Calculations on rhombohedral AgLiTaNbO6 (R3) with HSE06@PBE yield a theoretical E_g of 4.27 eV.